We ran r²SCAN + Kubo-Greenwood on PBEsol geometries on randomly placed interstitial O atoms in hexagonal VSi2 (P6222) (12.2 per 100 lattice sites, begun with parallel moments, atoms at rest, averaged over directions) (remark: not checked against measurements; the true value may be far higher, owing to localization; the host has few or slow carriers, so it may be off severalfold; some moments ended antiparallel, which may not be the lowest order; the interstitials may not be on their most stable site; another site could change it twofold or more; this functional tends to overestimate metals' moments) and found that its single-spin-channel residual resistivity ρ_0 (spin parallel to the initial magnetisation) is 920 μΩ cm and its spin-down residual resistivity (spin antiparallel to the initial moments) is 660 μΩ cm.

We ran PBEsol + Kubo-Greenwood on antisite disorder in cubic RuAl (Pm-3m) (long-range order parameter 0.91, where 1 is ordered and 0 random, begun with parallel moments, atoms at rest, averaged over directions) (remark: not checked against measurements) and found that its single-spin-channel residual resistivity ρ_0 (spin parallel to the initial magnetisation) is 88 μΩ cm and its spin-down residual resistivity (spin antiparallel to the initial moments) is 88 μΩ cm.

When randomly placed Mo atoms on Si sites in tetragonal MoSi2 (I4/mmm) (5.8 per 100 lattice sites, or 9% of the Si sites, begun with parallel moments, atoms at rest, averaged over directions) is calculated with r²SCAN + Kubo-Greenwood on PBEsol geometries (remark: the true value may be far higher, owing to localization; the host has few or slow carriers, so it may be off severalfold; run without spin, though such a defect may be magnetic; this functional tends to overestimate metals' moments; relaxed without spin), the single-spin-channel residual resistivity ρ_0 (spin parallel to the initial magnetisation) is 870 μΩ cm and the spin-down residual resistivity (spin antiparallel to the initial moments) is 870 μΩ cm.